* tetragonal V-Al compound V2Al5 (P4/mbm): PW91 DOS within ~0.4 eV of EF 0.592 states/eV per atom
* trigonal GaB5N3Sb3 (P3m1), at 4.5 GPa: LDA DOS within ~0.4 eV of EF 0.223 states/eV per atom
* Mn5Si3 (P63/mcm), +1.5% biaxial strain in the (0001) plane: r2SCAN DOS within ~0.4 eV of EF 0.946 states/eV per atom, strain energy per atom 7.714 meV per atom, mean in-plane stress (negative in compression) 7.832 GPa
* orthorhombic molybdenum iron boride (MoFeB) (Fmmm): PBE DOS within ~0.4 eV of EF 0.716 states/eV per atom, maximum site-projected spin moment 1.892 μ_B
* monoclinic hafnium titanium molybdenum nitride (Hf2Ti3Mo3N8) (Pm): PBEsol DOS within ~0.4 eV of EF 0.367 states/eV per atom
* rhombohedral Ir-Co compound IrCo (R-3m): PBE DOS within ~0.4 eV of EF 1.265 states/eV per atom, maximum site-projected spin moment 1.500 μ_B
* HfVO4 (P21/c), -1.6% uniaxial strain along [010]: PBEsol DOS within ~0.4 eV of EF 0.419 states/eV per atom, maximum site-projected spin moment 0.987 μ_B, strain energy per atom 1.340 meV per atom, tension-positive uniaxial stress -2.323 GPa
* NbV3O8 (Cmmm), +3.38% shear strain between [001] and [010]: PBE DOS within ~0.4 eV of EF 0.432 states/eV per atom, spin polarization ratio near the Fermi energy 88.16 %, maximum site-projected spin moment 1.284 μ_B
* orthorhombic I (Fmmm), at 2 GPa: LDA DOS within ~0.4 eV of EF 0.576 states/eV per atom, highest Γ-point phonon frequency of the simulation cell 184.5 1/cm
* orthorhombic tantalum titanium silicide (Ta3TiSi8) (C222), -2.4% uniaxial strain along [010]: WC DOS within ~0.4 eV of EF 0.306 states/eV per atom, strain energy per atom 8.469 meV per atom, tension-positive uniaxial stress -8.373 GPa
* covellite CuS (P63/mmc), +2.4% uniaxial strain along [0001]: r2SCAN+D3(BJ) DOS within ~0.4 eV of EF 0.283 states/eV per atom, strain energy per atom 4.835 meV per atom, tension-positive uniaxial stress 3.971 GPa
* TaCuAl (Amm2), at 6 GPa: PBEsol DOS within ~0.4 eV of EF 0.553 states/eV per atom